Simulation summary

tetragonal LaVO4 (space group I41/amd), (110) surface, 7.9 Å film / DFT (r2SCAN) / calculated smallest direct gap 3.265 eV
InAlO3 (space group C2/m), (100) surface, 12.6 Å film / PBE0@PBE / calculated smallest direct gap 4.901 eV